Calculated properties

r2SCAN+rVV10 gives a Pca2_1 HfO2 (001) slab in vacuum (6 cation layers) (polar axis along c, under -1.5% biaxial strain, 1 OH⁻ adsorbed on the positive surface and 1 H⁺ on the negative surface per 25 Å² cell) (remark: not checked against measurements) a polar displacement at the film centre normalised to bulk, projected on the bulk polarisation direction of 106 %, a magnitude of the lateral cation–anion polar displacement at the film's mid-thickness of 0.009 Å and a mid-slab polar offset of cations from anions in the direction of the positive surface of 0.314 Å.